HSE06-D3(BJ)//r2SCAN+rVV10 run on Si(111), with one F on each top Si atom, etch step (*Si)3Si• + XeF2(g) → (*Si)3SiF + XeF(g) (the dangling bond taking F from XeF2), 1.15 nm² cell (remark: not checked against measurements) finished: adsorption energy before reaction (negative if bound) = -0.18 eV, reaction energy (from the separated reactants to the separated products) = -3.14 eV, reaction energy (from the separated reactants to the adsorbed products, before desorption) = -3.28 eV, desorption energy of the gaseous product = 0.14 eV